Calculated properties

Calculations on a cluster of 3 copper atoms on the otherwise adsorbate-free (110) face of rutile TiO₂ (lowest-energy flat-lying configuration) with r2SCAN+rVV10 (remark: depends on the slab's thickness) yield a shortest Cu-Cu distance within the cluster of 2.29 Å, a shortest distance to a surface O atom of 1.91 Å, a net Bader charge on the cluster of 0.87 e, a net Hirshfeld spin moment on the cluster of 0.0 μB and an adhesion energy against the free cluster frozen in this shape (positive if bound) of 3.91 eV.
Calculations on an In atom (neighbours O at 2.09, 2.12, 2.17, 2.19, 2.35 and 2.46 Å; nearest metal Zn at 2.97 Å; 3.96 Å from the defect) at interstitial H (charge +1; as a hydroxyl; nearest metals Zn at 2.4 Å, Ga at 2.5 Å, Zn at 2.7 Å, Zn at 2.7 Å and Zn at 2.7 Å) in amorphous In-Ga-Zn oxide (In:Ga:Zn = 1:1:4) with r2SCAN (remark: such values missed their lab check, which had only other elements; a learned potential made the glass; includes a lasting rearrangement of the glass) yield a quadrupole coupling C_Q of ¹¹⁵In of 282 MHz and a field-gradient asymmetry η of 0.47.
With ωB97M-V/C-PCM//B3LYP-D4, we obtain for the aqueous cleavage of the Hf-N bond of Hf(NH2)3-NHHf(NH2)3 (a cluster model of a nitrogen-rich nitride of Hf) by H3PO4 (extra explicit waters: 3, etchant: 1 M, path: new group binds to the metal first) (remark: this method missed its lab check; includes the metal's uptake of water; the metal may hold too few waters; forms with a further bridge, which can be much lower, were left out) a Gibbs energy of the reactant complex relative to the separated reactants (25 °C) of -415.0 kJ/mol, a Gibbs energy of the first transition state relative to the separated reactants (Hf-O forms, 25 °C) of -415.0 kJ/mol, a Gibbs energy of the first intermediate relative to the separated reactants (with the bond whole and a new group other than water on the metal, 25 °C) of -539.6 kJ/mol, a Gibbs energy of the second transition state relative to the separated reactants (H transfer, 25 °C) of -496.8 kJ/mol, a Gibbs energy of the second intermediate relative to the separated reactants (with the bond whole and a new group other than water on the metal, 25 °C) of -509.3 kJ/mol and a Gibbs energy of the third transition state relative to the separated reactants (Hf-O forms, 25 °C) of -496.6 kJ/mol.
With ωB97M-V//ωB97X-D3(BJ), we obtain for gaseous GaCl2(OH) (name: dichloro(hydroxo)gallium) (remark: not checked against measurements) a vertical ionization energy of 11.97 eV, an adiabatic ionization energy of 11.18 eV, a vertical electron affinity of 0.18 eV, an adiabatic electron affinity of 1.52 eV and an anion vertical detachment energy of 2.89 eV.
Calculations on interstitial hydrogen near the interfaces of Si₃N₄ with the two polar faces of Al₀.₂₅Ga₀.₇₅N (3.6 Å into the Al0.25Ga0.75N from interface 1, the metal face, (0001), of Al0.25Ga0.75N against Si3N4, bonded to 1 N at charge +1, bonded to 1 Al + 2 Ga at charge -1) with TASK (remark: one site in one model; shallow levels aren't counted; its depth differs with its charge) yield a stable charge with the Fermi level at the VBM of Al0.25Ga0.75N of 1 e and a stable charge with the Fermi level at the CBM of Al0.25Ga0.75N of -1 e.
With rev-vdW-DF2, we obtain for the Langmuir–Hinshelwood step cyclo[C(CHCH)CH(O)CHCHCHCH](a) + O(a) → cyclo[C(CHC)CH(O)CHCHCHCH](a) + OH(a) over Ru(101̄1) (remark: not checked against measurements) a reaction energy (each species adsorbed separately) of 0.17 eV.
With PBE0-D3(BJ)//ωB97X-D3(BJ), we obtain for gaseous ZrCp(NMe2)⁻ (quartet, anion of: (cyclopentadienyl)(dimethylamido)zirconium) (remark: a ground state's spin is unsure) an electronic energy of the doublet relative to the quartet of 0.07 eV.
Calculations on Mn substitution for Si at the (110) TB in MnP-type NiSi (solute at the most compressed Si site of the GB, 1 atom per 0.68 nm²) with r2SCAN (remark: not checked against measurements) yield a segregation energy from a substitutional site in bulk NiSi (negative if bound) of -0.71 eV.
Calculations on antiperovskite Sc3InC in Pm-3m (r2SCAN structure) with r2SCAN+SOC (remark: its Fermi surface is small, so slight doping could change this greatly) yield a ballistic conductance per area (across the (001) plane) of 0.0329 ×10¹⁵ S/m², a ballistic conductance per area (across the (110) plane) of 0.0301 ×10¹⁵ S/m² and a ballistic conductance per area (across the (111) plane) of 0.0309 ×10¹⁵ S/m².
With r2SCAN-D4/SMD//B3LYP-D4, we obtain for H₃PO₄-mediated hydrolytic Si-O cleavage of Si(OH)₃-OB(OH)₂ (a cluster representing borosilicate glass) in water (associative attack at 1 molar etchant, with 3 more water molecules included explicitly) (remark: this method missed its lab check) a Gibbs energy of the reactant complex relative to the separated reactants (25 °C) of 14.0 kJ/mol, a Gibbs energy of the first transition state relative to the separated reactants (Si-O forms, 25 °C) of 62.3 kJ/mol, a Gibbs energy of the first intermediate relative to the separated reactants (adduct, 25 °C) of 48.0 kJ/mol, a Gibbs energy of the second transition state relative to the separated reactants (2 H transfers, 25 °C) of 53.2 kJ/mol, a Gibbs energy of the second intermediate relative to the separated reactants (adduct, 25 °C) of 54.0 kJ/mol and a Gibbs energy of the third transition state relative to the separated reactants (Si-O breaks and H transfer, 25 °C) of 51.7 kJ/mol.
Calculations on one impact of a neutral 25 eV Ar atom on fluorinated monoclinic HfO2(-111), with 18.3 F per nm² (incident along the normal, aimed at a point 0.1 Å from the highest atom, which is F, on a line that passes 0.08 Å from F 1.8 Å above the top and 0.69 Å from Hf at the top, slab at 0 K) with r2SCAN (remark: not checked against measurements; one trajectory, not a mean) yield a lasting energy change (of the relaxed slab and whatever left it, at rest, over the untouched slab and the free projectile) of 0.98 eV.
Calculations on a C atom (in COS; bonded to O and S, and to Si of the surface) of reacted COS (inserted into a surface Si-Si bond) on Si(100)-(2×1), with one H on each dimer atom (coverage 0.85 per nm²) with r2SCAN on r2SCAN+rVV10 geometries (remark: other products may be lower) yield a Bader charge of C (ground state) of 0.40 e.
Calculations on the gas-phase ion-pair formation e⁻ + NsBu2 → CH3CHNCH(CH3)CH2CH3⁺ + C2H5⁻ + e⁻ (parent molecule: di-sec-butylaminyl radical) with CCSD(T)//ωB97X-D3(BJ) (remark: not checked against measurements) yield a thermochemical threshold energy at 0 K of 9.50 eV.
Calculations on gaseous SbHMe (name: hydrido(methyl)antimony) with ωB97M-V//ωB97X-D3(BJ) yield a change in the cation's energy on relaxing from the neutral's geometry of -0.03 eV and a change in the anion's energy on relaxing from the neutral's geometry of -0.03 eV.
With scalar-relativistic PBE0, we obtain for an isolated pair of neutral Li and C atoms (lowest electronic state found, relative to the separate atoms) (remark: not checked against measurements) an interaction energy (1.2 Å apart) of 2.396 eV, an interaction energy (1.3 Å apart) of 0.430 eV, an interaction energy (1.4 Å apart) of -0.886 eV and an interaction energy (1.5 Å apart) of -1.736 eV.
Calculations on gaseous Sb(OMe)2 (name: dimethoxoantimony) with ωB97M-V//ωB97X-D3(BJ) yield a change in the cation's energy on relaxing from the neutral's geometry of -0.66 eV and a change in the anion's energy on relaxing from the neutral's geometry of -0.22 eV.
With optB88-vdW//r2SCAN+rVV10, we obtain for the reaction O-H* + ZrCl4 → O-ZrCl3* + HCl at a full inhibitor layer of (dimethylamino)trimethylsilane (bound by SiMe3(NMe2) + H* → SiC3H9* + C2H7N; 2.8 per nm²), less one molecule per cell, on amorphous SiO₂ with 4.1 OH/nm² (1.45 nm² of surface per supercell) (remark: not checked against measurements; one patch of a glass that a learned potential made; the slab has a lower form) a transition-state energy (relative to the separated reactants) of -0.36 eV, an activation barrier (from the adsorbed state) of 0.62 eV, a shift of the transition-state energy by the inhibitor (inhibited less uninhibited surface, each at its best site) of 0.32 eV, a reaction energy (from the separated reactants to the adsorbed products) of -0.67 eV and a reaction energy (from the separated reactants to the separated products) of -0.18 eV.
With r2SCAN, we obtain for polar orthorhombic (Pca21) Hf₀.₅Zr₀.₅O₂ ((001) layer biaxially strained by -2%, one Hf₁₆Zr₁₆O₆₄ quasirandom cell, no configurational averaging) (remark: not checked against measurements) a lattice constant a of 5.161 Å, a lattice constant b of 4.950 Å and a lattice constant c of 5.145 Å.
Calculations on the surface reaction CH₃CNC(ads) + O(ads) → CH₂CNC(ads) + OH(ads) on Rh(111) with r2SCAN+rVV10//rev-vdW-DF2 (remark: not checked against measurements; the slab's lower magnetic state isn't used) yield a reaction energy (each species adsorbed separately) of 0.10 eV.
Calculations on the gas-phase dissociative ionization e⁻ + HfCp(OH)2 → Hf(OH)2 + Cp⁺ + 2 e⁻ with PBE0-D3(BJ)//ωB97X-D3(BJ) (remark: not checked against measurements) yield a thermochemical threshold energy at 0 K of 12.56 eV.
With rev-vdW-DF2, we obtain for an ordered monolayer of the thiol C12H26S (R-SH → RS* + ½ H2, R = dodecyl) on pristine Au(111) (1-molecule cell, 4.58 molecules/nm²) (remark: not checked against measurements; without the metal adatoms that real thiolates bind; without the herringbone reconstruction) a reaction energy per molecule (from the uncoated surface and the gas, negative if favourable) of -1.51 eV and a reaction energy per area (from the uncoated surface and the gas, negative if favourable) of -6.9 eV/nm².
With r2SCAN, we obtain for an O atom (bonded to 2 In, 1 Ga and 1 Zn; 3.93 Å from the defect) at interstitial H (charge -1; as a hydroxyl; nearest metals Ga at 2.4 Å, Ga at 2.4 Å, Zn at 2.6 Å, Zn at 3.1 Å and Zn at 3.1 Å) in amorphous-phase InGaZnO₄ (remark: such values missed their lab check; a learned potential made the glass; metals trap two of the electrons, and in HSE06 such forms are almost never as stable as charge +1; includes a lasting rearrangement of the glass) a quadrupole coupling C_Q of ¹⁷O of 2.90 MHz and a field-gradient asymmetry η of 0.71.
With CCSD(T)//ωB97X-D3(BJ), we obtain for the gas-phase dissociative ionization e⁻ + SiH2Et2 → SiHEt2 + H⁺ + 2 e⁻ (remark: not checked against measurements) a thermochemical threshold energy at 0 K of 17.57 eV.
With r2SCAN+rVV10 on rescaled r2SCAN geometries, we obtain for N trapped at a vacancy of Os in OsAl in Pm-3m (remark: not checked against measurements) a log10 of the vacancies per host atom needed to trap half of the N (100 °C) of -9.7, a log10 of the vacancies per host atom needed to trap half of the N (400 °C) of -5.8 and a log10 of the vacancies per host atom needed to trap half of the N (800 °C) of -3.9.
With PBEsol, we obtain for polar orthorhombic (Pca21) HfO2 with La on 12.5% of the cation sites and compensating vacancies on 3.12% of the O sites, with the dopants clustered on neighbouring sites (stress-free, Hf28La4O62 cell, single domain, axis 1 the long one and 3 along the polarization as counted from fluorite) (remark: not checked against measurements; the polar phase is strongly distorted) a piezoelectric constant e31 of -0.30 C/m², a piezoelectric constant e32 of -1.10 C/m², a piezoelectric constant e15 of 0.41 C/m² and a piezoelectric constant e24 of 1.47 C/m².
With r2SCAN, we obtain for gallium replacing zirconium in HZO in P1̄ (chemically ordered alloy) a distance from the Ga atom to its nearest neighbour, O (charge +1) of 1.94 Å, a displacement of the Ga atom from the lattice site (charge +1) of 0.18 Å, a distance from the Ga atom to its nearest neighbour, O (charge 0) of 1.92 Å, a displacement of the Ga atom from the lattice site (charge 0) of 0.30 Å, a distance from the Ga atom to its nearest neighbour, O (charge -1) of 1.94 Å and a displacement of the Ga atom from the lattice site (charge -1) of 0.17 Å.
Calculations on atomic P on the ferromagnetic Co(0001) surface (2.1 P atoms/nm², most stable site) with RPBE on rescaled rev-vdW-DF2 geometries (remark: the same calculation in rev-vdW-DF2 missed its lab check on pure metals) yield an adsorption energy (P taken from gaseous PH3 minus 3/2 H2, negative if exothermic) of -1.00 eV.
With r2SCAN-D4//PBE0-D3(BJ), we obtain for the gas-phase reaction ZrCl4(CO) → ZrCl4 + CO (remark: not checked against measurements) a bond dissociation enthalpy at 298 K of 26.2 kJ/mol.
Calculations on the reaction SiH2Cl* + H* → SiH2* + HCl(g) (elimination from an adsorbed fragment; the group's Cl leaves with the other site's H, and its Si atom bonds to that site) at neighbouring atoms of two dimers in one row (Ge-SiH2Cl and Ge-H) on Si(001)-(2×1):H surface, apart from the reacting sites (slab model with a 2.36 nm² lateral cell) with ωB97M-V//r2SCAN+rVV10 (remark: not checked against measurements) yield an activation barrier (from the start of the path) of 3.07 eV and a reverse barrier (from the adsorbed products) of 1.26 eV.
Calculations on the gas-phase reaction SnH3(SiMe3) → SnH3 + SiMe3 with ωB97M(2)//PBE0-D3(BJ) yield a bond dissociation enthalpy at 298 K of 290.9 kJ/mol.
Calculations on Zn/Ti co-substituted wurtzite Al₀.₆₇Sc₀.₃₃N with cation-site fractions of 8.33% Zn and 8.33% Ti (zero pressure, one Al₂₄Sc₁₆Ti₄Zn₄N₄₈ SQS) with LDA yield a longitudinal sound speed along c at open circuit of 7.64 km/s.
Calculations on the aqueous oxidation of the Ge-Si bond of Ge(SiH3)F2-SiH3 (a cluster model of SiGe) by H2O2 (3 further explicit waters, etchant at 1 mol/L, multistep oxidation) with B3LYP-D4/C-PCM (remark: this method missed its lab check; ωB97M-V's barriers for Ge and SiGe are far above those from measured etch rates) yield a Gibbs energy rise at 25 °C (between the two points that set ωB97M-V's barrier) of 52.7 kJ/mol.